First-principles data

1. La<sub>3</sub>Mg<sub>4</sub>Ge<sub>4</sub> (Immm): DFT-r2SCAN average interband ε₂ between 800 and 2500 nm 20
2. Ag<sub>2</sub>Au<sub>2</sub>Zn (C2/c): DFT-r2SCAN average interband ε₂ between 800 and 2500 nm 40
3. Ba<sub>2</sub>CoIrGa<sub>6</sub> (R-3m): DFT-r2SCAN average interband ε₂ between 800 and 2500 nm 25
4. Ag<sub>3</sub>Au<sub>4</sub>Ga (I4/mmm): DFT-r2SCAN average interband ε₂ between 800 and 2500 nm 42
5. YTaRh<sub>2</sub> (P4/mmm): DFT-r2SCAN average interband ε₂ between 800 and 2500 nm 29
6. Y4NiZn3 (P4/mmm): DFT-r2SCAN average interband ε₂ between 800 and 2500 nm 27
7. Y<sub>5</sub>Sb<sub>4</sub>Se (I4/mmm): r2SCAN+rVV10 average interband ε₂ between 800 and 2500 nm 5.0
8. YMgAg<sub>4</sub>Al<sub>2</sub> (R-3m): DFT-r2SCAN average interband ε₂ between 800 and 2500 nm 30
9. Hf<sub>2</sub>ZnAl<sub>5</sub> (Pbam): DFT-r2SCAN average interband ε₂ between 800 and 2500 nm 30
10. Ta<sub>2</sub>Ni<sub>2</sub>Pt (P4/mbm): DFT-r2SCAN average interband ε₂ between 800 and 2500 nm 25
11. HfPd<sub>6</sub>Sb (P4/mmm): DFT-r2SCAN average interband ε₂ between 800 and 2500 nm 27
12. IrPt (P4/nmm): DFT-r2SCAN average interband ε₂ between 800 and 2500 nm 98